Computed values

Task: estimate the DFT-HSE06 result for neutral interstitial iridium in intermetallic Mg4La2IrCu (space group No. 38) (relative to the pure elements, supercell of 24 atoms) (remark: doubtful: it includes the strain energy of another functional's geometry).
Answer: defect formation energy -0.36 eV

Task: estimate the TASK result for intermetallic YRhInGa4 (space group No. 123).
Answer: density of states within about 0.4 eV of the Fermi level 0.254 states/eV per atom

Q: What does DFT-r2SCAN give for a substitutional copper impurity at the gold site in intermetallic PdAuSn (space group No. 107) (1/9 substitution)?
A: The substitution energy is 0.16 eV.

Q: What does DFT (LDA) give for intermetallic Ba2AgZn3 (space group No. 69)?
A: The density of states within about 0.4 eV of the Fermi level is 0.633 states/eV per atom.

Task: estimate the DFT-HSE06 result for Cs3RbBr4F4 (space group Amm2).
Answer: mean distance from Cs to its 5 nearest neighbours 3.031 Å

Q: What does DFT-HSE06 give for the (10-10) facet of intermetallic HfCoAl (space group No. 189) (slab thickness = 17.7 Å)?
A: The theoretical band gap is 0.00 eV.

Q: What does DFT-PBEsol give for AsAu3Ba6P2 (space group No. 71)?
A: The elastic Debye temperature is 196.8 K.

Task: estimate the r2SCAN+D4 result for the (010) facet of rubidium potassium fluoride (RbK4F5) (space group No. 12) (slab thickness = 7.6 Å).
Answer: surface energy 0.47 J/m2

Q: What does DFT-HSE06 give for the (100) facet of intermetallic Hf5NbIn2 (space group No. 139) (slab thickness = 6.5 Å)?
A: The work function is 4.05 eV.

Task: estimate the DFT-HSE06 result for the (110) facet of intermetallic Mg3IrAu2 (space group No. 123) (slab thickness = 6.6 Å).
Answer: work function 4.20 eV

Q: What does MEAM (force field) give for VPd (space group Pnma) (remark: without LO-TO splitting)?
A: The top optical phonon is 254 cm-1.

Task: estimate the DFT-PBEsol result for Hf5NbFe4 (space group P4/mmm).
Answer: elastic constant C33 266.9 GPa, elastic constant C44 70.07 GPa, Poisson's ratio (Hill average) 0.312, longitudinal speed of sound in a polycrystal 4.652 km/s, transverse speed of sound in a polycrystal 2.433 km/s and elastic Debye temperature 323.1 K

Q: What does LAK give for the (11-20) facet of potassium scandium selenide (KScSe2) (space group No. 164) (slab thickness = 13.7 Å)?
A: The theoretical smallest direct gap is 1.938 eV.

Q: What does DFT-HSE06 give for Br2Cl4Cs2Zr (space group No. 12)?
A: The energy of formation is -2.07 eV/atom.

Task: estimate the DFT-HSE06 result for a neutral N vacancy (next to 4 In and 2 Sc) in YSc3In2N6 (space group P2/m) (24-atom cell).
Answer: theoretical widest gap near the Fermi level 0.318 eV and theoretical gap between filled and empty levels 0.000 eV

Task: estimate the MACE-MPA-0 (machine-learned potential) result for a substitutional tellurium impurity at the gallium site in wurtzite gallium(III) arsenide (1/18 substitution).
Answer: substitution energy 2.44 eV

Task: estimate the DFT-r2SCAN result for a substitutional potassium impurity at the strontium site (8-fold site) in tristrontium silicate (space group No. 140) (1/12 substitution).
Answer: net spin moment of the cell 1 μB and largest spin moment on one atom 0.336 μB

Task: estimate the DFT-r2SCAN result for the (100) facet of intermetallic Hf3RhCo2 (space group No. 65) (slab thickness = 9.0 Å).
Answer: mean distance to the nearest neighbour 2.615 Å, distance between the film's outermost nuclei 6.820 Å and shortest distance between two atoms 2.519 Å

Task: estimate the DFT (LDA) result for magnesium lanthanum tin germanide (Mg2LaSnGe) (space group No. 107) (remark: doubtful: it includes the strain energy of another functional's geometry).
Answer: energy of formation -0.50 eV/atom

Task: estimate the DFT-r2SCAN result for a substitutional zirconium impurity at the niobium site in cubic BaNbO3 (14.3% Zr doping).
Answer: density of states within about 0.4 eV of the Fermi level 0.239 states/eV per atom

Task: estimate the SCAN+rVV10 result for intermetallic Hf5TaRu6 (space group No. 71).
Answer: density of states within about 0.4 eV of the Fermi level 0.457 states/eV per atom

Q: What does SOGGA give for a substitutional indium impurity at the tin site (site 1 of 4) in intermetallic NiAg11Sn4 (space group No. 25) (1/8 substitution)?
A: The density of states within about 0.4 eV of the Fermi level is 0.330 states/eV per atom.

Q: What does DFT (LDA) give for a neutral hydrogen interstitial defect in calcium ruthenium oxide (CaRuO4) (space group No. 141) (cell size N_atoms = 48)?
A: The net spin moment of the cell is 1 μB and the largest spin moment on one atom is 0.921 μB.

Q: What does PET-MAD-S 1.6 (machine-learned potential) give for C3Hf3N4Ti4 (space group No. 107)?
A: The elastic constant C44 is 139.9 GPa and the Poisson's ratio (Hill average) is 0.218.